SrCaS2 [R-3m]
functional: MACE-MPA-0 (machine-learned potential)
arithmetic mean of the Voigt and Reuss shear moduli: 35.66 GPa
aggregate Young's modulus Y (VRH): 87.71 GPa
c11: 98.42 GPa
c12: 28.72 GPa
c13: 34.37 GPa
c33: 94.99 GPa

CsBC [P6̄m2, hexagonal]
functional: DFT (PBEsol)
mean atomic volume: 14.6 Å³ per atom

ScZr₂Zn₆ [P6/mmm, hexagonal]
functional: DFT (r2SCAN)
cell parameter a: 7.439 Å
unit-cell edge length c: 3.200 Å
mass density: 6.711 g/cm3
mean nearest-neighbour distance: 2.635 Å

Ca₄Cd₄SiGe₃ [I4mm, tetragonal]
functional: DFT (PBEsol)
mean atomic volume: 22.9 Å³ per atom

ordered Mg₀.₂Cd₀.₈Se [I4̄m2, tetragonal], fixed MgCd₄S₅ cell
functional: DFT (r2SCAN)
theoretical band gap Eg: 1.70 eV

Ti₂Mo₂S₅Te₃ [P3m1, trigonal]
functional: rVV10
D(E) averaged from about 0.4 eV below to about 0.4 eV above EF: 0.511 states/eV per atom
arithmetic mean of the Voigt and Reuss shear moduli: 15.79 GPa
aggregate Young's modulus Y (VRH): 42.10 GPa
c11: 96.13 GPa
c12: 54.11 GPa
c13: 15.35 GPa

TePI [P3m1, trigonal]
functional: r²SCAN+rVV10
ΔEf: -0.06 eV/atom

Hg₂Mg₂STe₂Se [Amm2, orthorhombic]
functional: vdW-DF-cx
hole effective mass mh* harmonically averaged over directions: 0.196 m_0